We ran r2SCAN+rVV10 on rs-GaN with 4.17 cation% Li and 4.17 cation% Nb (cell and ions relaxed to zero stress, single Ga44Li2Nb2N48 SQS cell) and found that its Ga effective coordination number is 5.9, its average first-shell bond length of Ga is 2.102 angstrom, its Nb effective coordination number is 5.5, its average first-shell bond length of Nb is 2.081 angstrom, its Li effective coordination number is 5.9 and its average first-shell bond length of Li is 2.214 angstrom.